Simulation summary

At the MACE-MPA-0 (machine-learned potential) level, Sr₂Au₂BiSb (strontium gold bismuth antimonide) (space group No. 115) shows a highest zone-centre vibration of the computed cell of 129.4 cm⁻¹ and an energy of mixing from SrAuBi and SrAuSb in the F-43m structure of 0.576 meV/atom.
At the r²SCAN level, Ti₃GaB (titanium gallium boride) (space group No. 221) shows a highest zone-centre vibration of the computed cell of 723.0 cm⁻¹.
According to PET-MAD-S 1.6 (machine-learned potential), LuAgCuZn₃ intermetallic (space group No. 38) has a highest zone-centre vibration of the computed cell of 263.0 cm⁻¹.
According to r²SCAN, Rb₂SeCl₄I₂ (space group No. 139) has a highest zone-centre vibration of the computed cell of 262.1 cm⁻¹.
According to GGA-PBEsol, CaIn₂Zn₃ intermetallic (space group No. 123) has a highest zone-centre vibration of the computed cell of 186.2 cm⁻¹.
At the PET-OMAD-S (machine-learned potential) level, CaAuP (calcium gold phosphide) (space group No. 38) shows a highest zone-centre vibration of the computed cell of 335.2 cm⁻¹.
According to PET-OMAD-S (machine-learned potential), CsLiZnS₂ (cesium lithium zinc sulfide) (space group No. 119) has a highest zone-centre vibration of the computed cell of 436.8 cm⁻¹.
At the PET-MAD-S 1.6 (machine-learned potential) level, Cs₂SeF₂Br₃Cl (space group No. 42) shows a highest zone-centre vibration of the computed cell of 434.9 cm⁻¹.
According to r²SCAN, Pb₄SbSe₂Br (space group No. 139) has a highest zone-centre vibration of the computed cell of 137.2 cm⁻¹.
According to SevenNet-l3i5 (machine-learned potential), ordered Al₀.₅In₀.₅O (space group No. 107) has a highest zone-centre vibration of the computed cell of 605.4 cm⁻¹ and an energy of mixing from InO and AlO in the I4/mmm structure of -74.03 meV/atom.
According to HSE, MnPtCl₆ (manganese platinum chloride) (space group No. 148) has a highest zone-centre vibration of the computed cell of 348.4 cm⁻¹.
According to HSE, ordered NaSe₀.₅S₀.₅ (space group No. 186) has a highest zone-centre vibration of the computed cell of 370.3 cm⁻¹ and an energy of mixing from NaSe and NaS in the P63/mmc structure of 11.37 meV/atom.